r²SCAN gives Cs₂PdTe₂ [Immm] a calculated minimum direct band gap of 1.519 eV. PBEsol gives ordered TaCuSiAs₀.₅P₀.₅ [P4mm] an incompressibility of 169 GPa. r²SCAN predicts that ordered Rb₂S₀.₅Se₀.₅ [P4/mmm] (-1% biaxial strain in the (001) plane) (remark: without LO-TO splitting) has a highest-frequency Γ mode without LO–TO splitting of 163 cm⁻¹. HSE06+D3(BJ) predicts that Ga2TeSH2 [P1] has an electron band mass of 0.33 mₑ. r²SCAN predicts that InGa₂ [I4/mmm] (on the lattice of InSn2) has a mean nearest-neighbour (NN) spacing of 3.055 Å and a mean distance d_avg of the 12 nearest atoms from the Ga site of 3.317 Å. HSE06 predicts that PbMgS₂ [R3̄m] has an E_form of -1.01 eV atom⁻¹. MACE-MPA-0 (machine-learned potential) predicts that Na₂HfTeO₆ [R3̄] has a minimum optical phonon frequency ω_min at the Γ point (imaginary modes negative) of 65.30 cm⁻¹. HSE06 predicts that YbHgSn [P63mc] (-2% biaxial strain in the (0001) plane) has a cell volume per atom of 25.7 Å³ per atom. MACE-MPA-0 (machine-learned potential) predicts that Mo₇Rh [P4/mmm] has a C44 of 81.40 GPa, a Poisson's ratio from the Hill-averaged bulk and shear moduli of 0.369, a polycrystalline longitudinal sound velocity of 5.965 km/s, a speed of sound (shear waves, polycrystal) of 2.717 km/s and a Debye temperature (elastic) of 365.7 K. r²SCAN gives iridium triantimonide [Im3̄] (-2.4% biaxial strain in the (111) plane) a unit cell dimension a of 9.235 Å, a volumetric mass density of 9.415 g/cm^3, a mean nearest-neighbour (NN) spacing of 2.602 Å, a shortest bond length from Ir to its first coordination sphere of 2.600 Å, a d_max from Ir to its first coordination shell of 2.632 Å and a relative change in the (111) interplanar spacing of 1.777 %. Experiment gives unstrained IrSb3 (skutterudite, Im-3) a = 9.25 Å and a density of 9.35 g/cm³. M08-SO gives Li₅NCl₂ [Immm] (on the lattice of Li5NBr2) a calculated electronic band gap of 4.71 eV. PBEsol gives ordered Sr₀.₅Ca₀.₅MoO₄ [I4̄] a speed of sound (shear waves, polycrystal) of 2.758 km/s and a Debye temperature (elastic) of 384.4 K.